Simulation summary

binary-encounter-Bethe (BEB) theory on G0W0 levels//ωB97X-D3(BJ) gives gaseous AsH2(OEt) (name: ethoxyarsine) (remark: not checked against measurements) a Maxwellian EII rate coefficient at kT_e = 2 eV of 2.7e-16 m³/s, a Maxwellian EII rate coefficient at kT_e = 3 eV of 2.4e-15 m³/s, a Maxwellian EII rate coefficient at kT_e = 5 eV of 1.6e-14 m³/s and a Maxwellian EII rate coefficient at kT_e = 10 eV of 8.5e-14 m³/s.
r2SCAN+rVV10 predicts that the ligand transfer F* + SiCl4 → Cl* + SiFCl3, which hands Cl to the added Zn atom (originally bonded to 5 F) on ZnF2(110) + 1 ZnF2 unit (1.65 nm² cell) (remark: the product has a lower form) has a zero-point vibrational energy correction to the overall reaction energy, separated reactants to separated products of 0.00 eV.
r2SCAN+rVV10 predicts that the reaction CoCp2 → Co(C5H5)* + C5H5* (dissociative adsorption) on bare p(2×2) reconstruction of Si(100), dimers buckled (1.18 nm² cell) (remark: its electronic state is in doubt; the saddle covers only part of the step) has a zero-point correction to Ea from the adsorbed state of -0.08 eV and a zero-point energy correction to the transition-state energy relative to the separated reactants of -0.01 eV.
transition-state theory with Eckart tunneling on PW6B95-D3(BJ)//ωB97X-D3(BJ) gives the gas-phase protolysis PtH2(MeCp)(CH3) + H2 → PtH3(MeCp) + CH4 (remark: the same calculation in ωB97M-V missed its lab check on rates; part of the path wasn't followed, so the barrier may be higher) a log10 k_HPL at 100 °C (k in cm³/molecule/s) of -38.7, a log10 k_HPL at 200 °C (k in cm³/molecule/s) of -33.0, a log10 k_HPL at 300 °C (k in cm³/molecule/s) of -29.2 and a log10 k_HPL at 400 °C (k in cm³/molecule/s) of -26.6.
LDA predicts that (Li, Ta)-codoped GaN in the rocksalt structure (16.7% and 16.7% of cation sites, respectively) (stress-free, one quasi-random Ga32Li8Ta8N48 cell) (remark: not checked against measurements) has an a-axis lattice constant of 4.234 Å.
rev-vdW-DF2 gives an ordered monolayer of the phosphonic acid C18H39O3P (R-PO(OH)2 → RPO3H* + H*, R = octadecyl, H* on a surface anion) on bare (110) surface of RuO2 (remark: not checked against measurements; r2SCAN+rVV10's magnetism here may be an artefact; a small difference, which magnifies errors; at one density or more, not every molecule is bonded to the surface; at one density or more, protons moved, so the layer isn't quite the equation's product; at one density or more, without spin, though the layer may be magnetic; at one density or more, a proton has passed between the heads, so the equation gives their average form) a reaction energy per additional molecule as coverage goes from 3.40 to 5.10 nm⁻² (negative if favourable) of -2.5 eV.
PBEsol on HSE06 geometries gives a carbon–fluorine defect pair (C_Si–F_C) in 4H-SiC (4H polytype, charge +2, spin 1/2, on the hexagonal site of Si and the quasi-cubic site of C, about Cs symmetry, nucleus: Si with 4 C at 1.88 to 1.93 Å, 3.03 Å from the atom with the most spin, mean of 2 alike) a N↑ − N↓ in the atom's Voronoi cell of 0.018 electrons.
harmonic transition-state theory on optB88-vdW//rev-vdW-DF2 predicts that the reaction RuCp2* → Ru(cyclo[CCHCHCHCH])(Cp)* + H* on Al-terminated RuAl(100) precovered with 16.1 H per nm² (1.61 nm² cell) (remark: the same calculation in rev-vdW-DF2 missed its lab check on clean surfaces' barriers; the barrier may be too high, as the path starts above the reactants' lowest state; the barrier may be too low, as DFT didn't follow the whole path; any barrier to entering the layer is left out; may be too fast, as any rise to the separated fragments isn't counted) has a decadic logarithm of the reactive sticking coefficient at 300 °C in the absence of blocking by the layer of 0.0.
HSE06-D3(BJ)//r2SCAN+rVV10 predicts that the ligand transfer F* + AlCl(CH3)2 → Cl* + AlF(CH3)2, which hands Cl to a top Hf atom (originally bonded to 5 F and 3 O) on F-terminated m-HfO2(-111) (18.3 F nm⁻²) (1.31 nm² cell) (remark: not checked against measurements; the ligand ends on another atom; the starting site has a lower form; the surface is metastable, as it has a lower form) has a ΔE from the most strongly bound state found to the isolated products of 1.82 eV.
r2SCAN predicts that an In atom (neighbours O at 2.05, 2.18, 2.19, 2.24 and 2.56 Å; H at 1.79 Å; nearest metal Zn at 3.02 Å; 1.79 Å from the defect) at an O vacancy holding two H (charge 0; as two H on metals; the missing O was bonded to 4 In; nearest metals In at 1.9 Å, In at 2.1 Å, In at 2.4 Å, In at 2.6 Å and In at 3.4 Å) in amorphous In-Zn oxide (In:Zn = 2:1) (remark: such values missed their lab check, which had only other elements; a learned potential made the glass) has a ¹¹⁵In NMR quadrupolar coupling parameter C_Q of -353 MHz and an electric-field-gradient (EFG) asymmetry η of 0.58.
PBEsol ΔSCF on r2SCAN+rVV10 geometries predicts that a C atom (in C5H5Co; bonded to H, 2 C and Co; one of 5 alike) of the adsorbed product of the step Co(C5H5)(CO)* → Co(C5H5)* + CO* (earlier: CoCp(CO)2 dissociates at its bond to CO) on clean Rh(111) surface (coverage 1.01 per nm²) (remark: not checked against measurements; may be in another magnetic state; the product may have lower forms) has a core-level C 1s binding-energy shift (relative to C bonded to H, 2 C and Co in gaseous CoCp(CO)2, after adding the adsorbate-free surface's work function) of -1.72 eV.
harmonic transition-state theory on r2SCAN+rVV10//rev-vdW-DF2 gives the reaction Ru(C6H6)(chd)* → Ru(cyclo[CCHCHCHCHCH])(chd)* + H* on Ru(10-15) precovered with 11.8 H per nm² (1.69 nm² cell, chd: 1,3-cyclohexadiene) (remark: the same calculation in rev-vdW-DF2 missed its lab check on clean surfaces' barriers; may be too fast, as any rise to the separated fragments isn't counted) a decadic logarithm of the reactive sticking coefficient at 300 °C in the absence of blocking by the layer of 0.0.
rev-vdW-DF2 gives gaseous W(C11H19N2)2(NtBu)Cl2 (C11H19N2 has SMILES CC(C)(C)c1cc(C(C)(C)C)[n-]n1) (from the crystal with space group P21/c, 4 formula units per primitive cell, hypothetical packing copied from the Mo analogue, an ordered model of a disordered crystal) a total dipole moment of 5.58 D, an average length of the W–Cl bonds of 2.401 Å and an average length of the W–N bonds of 2.033 Å.
HSE06 gives a boron–cadmium defect pair (B_Ga–Cd_Ga) in GaN (charge 0, spin 1/2, about C1 symmetry, nucleus: Ga with 4 N at 1.93 to 2.03 Å, 2.03 Å from the atom with the most spin) (remark: the isotropic part lacks core polarization) a ⁶⁹Ga principal hyperfine coupling constant (smallest in magnitude) of -86.9 MHz, a ⁶⁹Ga A-tensor eigenvalue of intermediate magnitude of -89.1 MHz and a gallium-69 hyperfine parameter along the principal axis of strongest coupling of -90.5 MHz.
HISS gives interstitial oxygen close to the interface between Al2SiO5 and GaN(0001) (5.4 Å into the GaN from interface 2, the N face, (000-1), of GaN against Al2SiO5, bonded to 4 Ga at charge +2, bonded to 3 Ga at charge -2) (remark: one site in one model; a metastable level in HSE06; the same calculation in HSE06 missed its lab check) an ε(-1/-2) − E_VBM, GaN of 2.54 eV.
r2SCAN predicts that an In atom (bonded to 5 O at 2.04 to 2.17 Å) in amorphous oxide with a metal composition of In:Ga:Zn = 1:3:2 (defect-free, quenched sample 6) (remark: such values missed their lab check, which had only other elements; a learned potential made the glass) has a ¹¹⁵In NMR quadrupolar coupling parameter C_Q of 284 MHz and an electric-field-gradient (EFG) asymmetry η of 0.44.
HSE06 (partly with r2SCAN force constants) + T-matrix and Boltzmann transport predicts that a bismuth dopant on an indium site in cubic In2O3 (C2-symmetric In site, charge +2, no free-carrier scattering) (remark: the same calculation in r2SCAN missed its lab check on dopants that give free carriers; the defect's scattering is probably a little low) has a lattice thermal conductivity at room temperature for a defect concentration of 1 × 10¹⁷ cm⁻³ of 12.8 W/m·K, a phononic thermal conductivity at room temperature with 1 × 10¹⁸ defects per cubic centimeter of 12.7 W/m·K, a κL at room temperature with 1 × 10¹⁹ defects/cm³ of 12.6 W/m·K, a phonon thermal conductivity at room temperature and a defect density of 1 × 10²⁰ cm⁻³ of 11.7 W/m·K and a lattice thermal conductivity at room temperature for a defect concentration of 1 × 10²¹ cm⁻³ of 8.19 W/m·K.
transition-state theory with Eckart tunneling on ωB97M-V//ωB97X-D3(BJ) gives the gas-phase ligand exchange Ti(N(CH3)2)3Cp + AlCl3 → Ti(N(CH3)2)3Cl + AlCpCl2 (remark: not checked against measurements; a lower saddle may exist; a far lower saddle may exist; the pair may be trapped as a complex; another path may be far faster) a common logarithm of the limiting high-pressure reaction probability per collision at 100 °C of -7.2, a common logarithm of the limiting high-pressure reaction probability per collision at 200 °C of -7.1, a common logarithm of the limiting high-pressure reaction probability per collision at 300 °C of -7.0 and a common logarithm of the limiting high-pressure reaction probability per collision at 400 °C of -6.9.
HSE06 gives an aluminum–germanium defect pair (Al_Si–Ge_Si) in alpha-quartz SiO2 (space group P3221) (net spin 2 μB at charge +1 and 1 μB at charge 0, in a metastable form at charge +1) (remark: the pair isn't bound at some charges; from an extrapolated curve; such values missed their lab check) a relaxation energy in charge state +1, from the equilibrium geometry of charge state 0 of 0.76 eV and an electron–phonon coupling strength (Huang–Rhys factor) in charge state +1, from the geometry of charge state 0 of 18.
LDA on r2SCAN+rVV10 geometries gives a free-standing (010) film of 6 cation layers cut from antipolar orthorhombic (Pbca) ZrO2 (indexed on a 10.1 × 5.3 × 5.1 Å cell, with 2 HF taken up on each face per 51 Å² cell) (remark: not checked against measurements; the bare film is only metastable) a binding energy per adsorbed HF relative to the pristine film (negative for favorable binding) of -2.706 eV.
HSE06 on r2SCAN+rVV10 geometries predicts that Pca2_1 HfO2 with 12.5 cat.% La clustered on adjacent cation sites and compensating V_O on 3.12% of O sites (stress-free, Hf28La4O62 cell, uniform polarization reversal through the tetragonal structure) (remark: the polar phase is strongly distorted) has a calculated bandgap (at the transition state) of 5.77 eV.
PBEsol on r2SCAN geometries gives one impact of a neutral 25 eV He atom on bare W(100) (incident along the normal, on a line that passes 1.18 Å from W at the top and 1.79 Å from W at the top, slab at 0 K, at the moment of the greatest force on the projectile) (remark: not checked against measurements; one trajectory, not a mean) a relative potential energy (reference: substrate at rest, projectile far from the surface) of 19.61 eV.
rev-vdW-DF2 gives an ordered monolayer of the amine C18H39N (R-NH2 → RNH2*, R = octadecyl) on bare WC(0001), ending in W (4.55 molecules per nm², 1 per cell) (remark: this kind of calculation missed its lab check; such changes were mostly too negative) a Φ_coated − Φ_uncoated of -2.82 eV.
r2SCAN-D4/SMD//B3LYP-D4 predicts that the aqueous cleavage of the Sn-O bond of SnF3-OSn(OH)3 (a cluster model of SnO2) by water (3 further explicit waters, in pure water, hydrolysis) (remark: this method missed its lab check; the change with temperature is unreliable; the metal has fewer neighbors than in many solids, so may react far more easily than its film; the metal may hold too few waters; ωB97M-V's barriers on metals are below measured ones; forms with a further bridge, which can be much lower, were left out) has a log10 of the per-bond transition state theory rate in s⁻¹ at 80 °C in pure H2O of 2.9 and a log10 of the per-bond transition state theory rate in s⁻¹ at 160 °C in pure H2O of 4.7.